First-principles data

tetragonal Hf3Te2 (001) contact on cubic CaO (100)
functional: r²SCAN+rVV10 with HSE06 band edges
remark: this method failed a lab check: a barrier's change between two metals on one substrate
electron barrier: 3.97 eV
hole barrier: 1.34 eV

orthorhombic MgB7 (010) with a hexagonal WN (10-10) overlayer
functional: r²SCAN+rVV10
remark: this method failed a lab check: work of separation
work of separation: 2.07 J/m²

2D heterostructure BiI3/HfNBr
functional: HSE06 with r²SCAN's spin-orbit shift
computed lower sheet's gap: 2.97 eV
computed upper sheet's gap: 2.16 eV

I4/mmm Cs2HgO2(001) on P63/mmc BN(0001)
functional: r²SCAN+rVV10 with HSE06 band edges
valence offset (film less substrate): 2.91 eV
conduction offset (film less substrate): 0.804 eV

Fd-3m Bi2Ru2O7(111) on Pnma TiSi(001)
functional: r²SCAN+rVV10
work of separation: 3.07 J/m²
shortest distance across: 1.70 Å
contact potential: -0.243 eV

rutile CoF2 (100) with a tetragonal AlGaAs2 (112) [zincblende (110)] overlayer
functional: r²SCAN+rVV10
work of separation: 1.04 J/m²
shortest distance across: 1.77 Å
interface dipole: 0.315 eV

SiO2 (110) [I-42d] with a bcc Nb (110) overlayer, fit 4
functional: r²SCAN+rVV10
shortest distance across: 2.14 Å

spinel Co3O4 (100)/cubic BaSnO3 (100) interface
functional: r²SCAN+rVV10 with HSE06 band edges
valence offset (film less substrate): -0.550 eV
conduction offset (film less substrate): 0.0662 eV

tetragonal ZnF2 (110)/cubic Ge (110) interface, fit 2
functional: r²SCAN+rVV10 with HSE06 band edges
valence offset (film less substrate): -4.63 eV
conduction offset (film less substrate): 0.856 eV

hexagonal WC (10-10) with a hexagonal WN (10-12) overlayer, fit 2
functional: r²SCAN+rVV10
work of separation: 7.32 J/m²
shortest distance across: 1.92 Å
contact potential: -1.10 eV

Sc/AlGaAs2 (001)
functional: DFT-r2SCAN
interface energy: -2.66 J/m²

Ni (111)/SiO2 (110) (rutile structure) stack
functional: r²SCAN+rVV10
remark: this method failed a lab check: a work of adhesion's change between two substrates
work of separation: 1.12 J/m²
work of adhesion (at most twice the metal's surface energy): 1.12 J/m²
contact angle: 123 degrees
observed: Ni on SiO2: work of adhesion 1.02 J/m² (liquid metal, sessile drop)

rhombohedral Sr3P2O8 (01-12) with a cubic TiN (100) overlayer
functional: r²SCAN+rVV10
shortest distance across: 2.19 Å
interface dipole: 0.888 eV

Pt3Ca2O8 [R-3m, No. 166]
functional: DD-RSH-CAM with spin-orbit coupling
computed band gap: 4.22 eV

F-43m TbNiSb(110) on I-42d CuGaS2(110)
functional: r²SCAN+rVV10
work of separation: 1.42 J/m²
shortest distance across: 2.26 Å
interface dipole: -1.38 eV

Fm-3m TbAs(100) on Immm Na2PtO2(010)
functional: r²SCAN+rVV10
remark: this method failed a lab check: work of separation
work of separation: 0.915 J/m²

GaAs0.1875P0.8125/Al0.25Ga0.75As0.8125P0.1875 on GaAs(001)
functional: HSE06 + SOC
electron barrier from the first layer into the second: 0.153 eV
hole barrier from the first layer into the second: -0.0195 eV
computed first layer's gap: 1.63 eV
computed second layer's gap: 1.77 eV

Rh(111) on V2O5(001) (shcherbinaite structure)
functional: r²SCAN+rVV10
remark: this method failed a lab check: a work of adhesion's change between two substrates
work of separation: 0.930 J/m²
work of adhesion (at most twice the metal's surface energy): 0.933 J/m²
contact angle: 131 degrees

In2CdCu2Se5 [C2221, No. 20]
functional: DFT-r2SCAN
density: 5.65 g/cm³
energy above competing phases: 5 meV/atom
cohesive energy: 3.22 eV/atom

ZrB2 on Ga2AsP(110)
functional: r²SCAN with HSE06 band edges
remark: this method failed a lab check: a barrier's change between two contacts on one III–V crystal; this method failed a lab check: a barrier's change between two nitrides or other such compounds on Si or Ge
electron barrier: 0.930 eV
hole barrier: 0.878 eV

cubic SrF2 (111) with a rhombohedral KErS2 (0001) overlayer
functional: r²SCAN+rVV10
work of separation: 0.299 J/m²
shortest distance across: 2.74 Å
interface dipole: -1.25 eV

P-3m1 MgO2H2(0001) on Pbam Bi2Al4O9(100)
functional: r²SCAN+rVV10 with HSE06 band edges
valence offset (film less substrate): -1.50 eV
conduction offset (film less substrate): 1.18 eV

P-6m2 WC(10-10) on F-43m InSb(100)
functional: r²SCAN+rVV10 with HSE06 band edges
remark: this method failed a lab check: a barrier's change between two metals on one substrate
electron barrier: -0.0561 eV
hole barrier: 0.145 eV

bilayer CrAgP2S6
functional: r²SCAN+rVV10
remark: this method failed a lab check: work of separation
work of separation: 0.250 J/m²

4H SiC (10-10) with a tetragonal Ba2CaWO6 (101) overlayer
functional: r²SCAN+rVV10
work of separation: 1.90 J/m²
shortest distance across: 1.71 Å
interface dipole: -3.79 eV

junction between Al0.25In0.75As and Al0.8125In0.1875As, strained to InP (001)
functional: HSE06 + SOC
electron barrier from the first layer into the second: 0.601 eV
hole barrier from the first layer into the second: 0.274 eV
computed first layer's gap: 0.878 eV
computed second layer's gap: 1.75 eV

B1 KI (100) with a tetragonal Ba4Sb2O (101) overlayer
functional: r²SCAN+rVV10
work of separation: 0.406 J/m²
shortest distance across: 2.85 Å
interface dipole: -0.976 eV

HfN on GaSb(110)
functional: DFT-r2SCAN
interface energy: 1.13 J/m²

orthorhombic K2PtS2 (001) with a chalcopyrite CuBS2 (110) overlayer
functional: r²SCAN+rVV10
work of separation: 0.343 J/m²
shortest distance across: 3.06 Å
interface dipole: 1.81 eV

cubic TiC (100) contact on monoclinic LuNbO4 (110)
functional: r²SCAN+rVV10 with HSE06 band edges
remark: this method failed a lab check: a barrier's change between two metals on one substrate
electron barrier: 2.04 eV
hole barrier: 3.16 eV

cubic VN (100) with an α-Pt2Si (101) overlayer
functional: r²SCAN+rVV10
work of separation: 1.49 J/m²
shortest distance across: 2.19 Å
contact potential: 1.24 eV

tetragonal ZrO2 (001) with an orthorhombic CoAsS (010) overlayer
functional: r²SCAN+rVV10
work of separation: 0.853 J/m²
shortest distance across: 2.04 Å
interface dipole: -0.0709 eV